Calculated properties

* SiH₂(CH₃)₂* → SiH(CH₃)₂* + H* on W(110): harmonic transition-state theory on rev-vdW-DF2 (remark: this method missed its lab check on barriers; it probably has a faster way to split) log10 of the forward rate constant in s⁻¹ (200 °C) 12.7, log10 of the forward rate constant in s⁻¹ (300 °C) 12.7, log10 of the forward rate constant in s⁻¹ (400 °C) 12.7, log10 of the backward rate constant in s⁻¹ (300 °C, per site at unit coverages) 10.7, log10 of the reaction probability per collision from the gas (300 °C) 0.0
* polar orthorhombic (Pca21) Hf₀.₇₅Zr₀.₂₅O₂ with Sc on 12.5% of the cation sites and compensating vacancies on 3.12% of the O sites, stress-free, one quasi-random Hf21Zr7Sc4O62 cell, uniform polarization reversal through the tetragonal structure: DFT (LDA) (remark: the same calculation in r2SCAN+rVV10 missed its lab check; real films switch at far lower fields) intrinsic coercive field from the path's steepest slope (forward) 6.9 MV/cm, intrinsic coercive field from the path's steepest slope (backward) 4.4 MV/cm
* O vacancy in amorphous In–Zn–O with a cation ratio In:Zn of 1:2: r2SCAN + transition-state theory (remark: a learned potential made the glass; not checked against measurements) standard deviation over samples of the activation energy of the defect's diffusivity (charge +2, 100 to 400 °C) 0.19 eV
* low-density amorphous structure of InGaZnO₄ at 5.24 grams per cubic centimetre, O atom (bonded to 2 Ga and 1 Zn; 2.98 Å from the defect) at an O vacancy with one H 2.8 Å away (charge -1; as H on metal; the missing O was bonded to 2 Ga and 2 Zn; the metals nearest to the vacant site are Ga at 1.5 Å, Ga at 1.6 Å, Zn at 2.5 Å, Zn at 2.8 Å and Ga at 3.6 Å): HSE06 on r2SCAN geometries (remark: such values missed their lab check; a learned potential made the glass; metals trap two of the electrons, and in HSE06 such forms are almost never as stable as charge +1) quadrupole coupling C_Q of ¹⁷O 5.54 MHz
* polar orthorhombic (Pca21) ZrO₂ with Sc on 12.5% of the cation sites and compensating vacancies on 3.12% of the O sites, (111) film at 0% biaxial strain, one quasi-random Zr28Sc4O62 cell: DFT-r2SCAN (remark: not checked against measurements; the polar phase is strongly distorted) lattice constant a 5.249 Å, lattice constant b 5.075 Å, lattice constant c 5.120 Å
* InAlP₂ (space group P-4m2) in which Cd replaces 3.12% of the Al atoms (3.4×10²⁰ cm⁻³), ordered alloy, periodic array of neutral dopants, at the undoped r2SCAN lattice, no spin-orbit coupling: DFT-r2SCAN (remark: the same calculation in HSE06 missed its lab check) optical effective mass (undoped host with as many holes in rigid bands) 0.589 m_e, unscreened plasma energy (undoped host with as many holes in rigid bands) 0.893 eV
* amorphous oxide of In and Ga in the atomic ratio 1:5, O atom (bonded to 1 In and 2 Ga at 1.84 to 2.23 Å), defect-free, quenched sample 8: HSE06 on r2SCAN geometries (remark: such values missed their lab check; a learned potential made the glass) quadrupole coupling C_Q of ¹⁷O 6.56 MHz
* reaction Ir(hfac)(CO)2(g) + 5/2 H2(g) + 5 O2(g) → Ir(s) + 7 CO2(g) + 6 HF(g), hfac: hexafluoroacetylacetonate: ωB97M-V with measured sublimation enthalpies (remark: this method missed its lab check) reaction enthalpy at 298 K -25.25 eV